SnS2, sheet by r²SCAN+rVV10 → E_vac − E_VBM 7.07 eV
In2MnNi (P4/mmm) by PET-OMat-S (machine-learned potential) → shear modulus (VRH average) 34.28 GPa, isotropic Young's modulus in the Voigt–Reuss–Hill (VRH) scheme 89.31 GPa, elastic stiffness coefficient c11 102.9 GPa, elastic stiffness coefficient c12 52.30 GPa, elastic stiffness coefficient c13 67.10 GPa, elastic stiffness coefficient c33 101.7 GPa
ScTlS2 (R-3m) by PBE → heat of formation -1.37 eV per atom
NbP (I41md) by PBE (remark: doubtful: it includes the strain energy of another functional's geometry) → heat of formation -0.99 eV per atom
Ta4NbVN6 (P-6), 1 + 1 superlattice by SevenNet-0 (machine-learned potential) → V/N 11.4 Å³ per atom
AsSI (Pnma) by PET-OMat-S+D3(BJ) (machine-learned potential) → maximum zone-centre vibrational frequency of the computational cell 364.9 cm⁻¹
zirconium ditelluride, atomically thin sheet, 2L, θ = 0°, Te aligned over a deeper Te atom by rev-vdW-DF2 → work function φ 5.11 eV
CrPCl, atomically thin sheet, two monolayers stacked with a 180° twist, phosphorus above chlorine by LDA → maximum spin magnetic moment on a single atom 2.159 Bohr magnetons
NiAgCu2Al2 intermetallic (P4mm, #99), 1:1 superlattice by LDA (remark: doubtful: it includes the strain energy of another functional's geometry) → heat of formation -0.23 eV per atom
GaSe, sheet, two layers, parallel, Se over Se by PBE+D3(BJ) → E_vac − E_VBM 5.57 eV
zirconium nitride (P6_3/mmc, #194) by PBE → computed Eg 0.00 eV; vs observed: ZrN (NaCl type, Fm-3m): band gap 0 eV (a metal, no gap)
VTe2, sheet, two layers, turned 180°, Te over a deeper Te by PBE+D3(BJ) → net magnetization 0.25 Bohr magnetons per atom
indium aluminum arsenide In2AlAs3 (P3m1, #156) by HSE06@PBE → computed Eg 0.92 eV
MnCuCdAl intermetallic (P4mm, #99) by r2SCAN (remark: doubtful: it includes the strain energy of another functional's geometry) → heat of formation -0.09 eV per atom
TaYSiGe (Pc, #7), 2:2 superlattice by r2SCAN → average DOS within approximately ±0.4 eV of the Fermi level 0.322 states/eV per atom
calcium strontium magnesium silicide Ca2SrMgSi2 (P2_1/c, #14), 2:2 superlattice by optB88-vdW (remark: doubtful: it includes the strain energy of another functional's geometry) → heat of formation -0.41 eV per atom
Pt2NiPdSi4 (Pm), 2 + 2 superlattice by PBE → mean interatomic distance between nickel and its 10 nearest neighbouring atoms 2.578 Å, mean interatomic distance between palladium and its 10 nearest neighbouring atoms 2.661 Å
Ta6BSi2 (P-62m, #189) by PBE → heat of formation -0.44 eV per atom
indium manganese oxide InMnO3 (P6_3/mmc, #194) by PBEsol (remark: not the ground state; doubtful) → degree of spin polarisation around EF -4.69 %
ordered Ga0.5Al0.5N (Pmc2_1, #26) by PBEsol → mh* (harmonic average over directions) 0.605 m_e
WMoGe2Si2 (C2/m, #12), 2:2 superlattice by PET-OMat-S (machine-learned potential) → bulk elastic modulus 181 GPa
ordered Si0.5Ge0.5O2 (Pmma, #51), 2:2 superlattice by r2SCAN → computed Eg 4.80 eV
indium monotelluride, atomically thin sheet, bilayer, 180° twist, Te above a hollow site by r²SCAN+D3(BJ) → E_vac − E_VBM 5.26 eV
ordered In0.5Ga0.5S, atomically thin sheet, bilayer, 180° twist, S above a hollow site by LDA → binding energy per unit area between the two layers 0.144 J/m^2
anatase TiO2 (I41/amd) by PBEsol → ε(0) 48.6; vs observed: static permittivity 31 (anatase, average over directions)
cesium thallium indium chloride Cs2TlInCl6 (Fm-3m, #225), 1:1 superlattice by SCAN → computed Eg 2.90 eV
SnCsBr2Cl (P4/mmm, #123) by r2SCAN → mh* (harmonic average over directions) 0.073 m_e
Ca3La3Pb2 (R-3m), 1 + 1 superlattice by PBE → average DOS within approximately ±0.4 eV of the Fermi level 0.856 states/eV per atom
HfTiSiGe (Pm) by r2SCAN → computed Eg 0.00 eV
Mn2NiCuBiSb (Pmm2), 1 + 1 superlattice by PBE → average DOS within approximately ±0.4 eV of the Fermi level 0.351 states/eV per atom, degree of spin polarisation around EF 1.21 %, maximum spin magnetic moment on a single atom 3.810 Bohr magnetons
calcite-type aluminum orthoborate by PBE (remark: doubtful: it includes the strain energy of another functional's geometry) → heat of formation -2.66 eV per atom
lithium silver fluoride LiAgF (P2/m, #10), 1:1 superlattice by PBE → average DOS within approximately ±0.4 eV of the Fermi level 0.092 states/eV per atom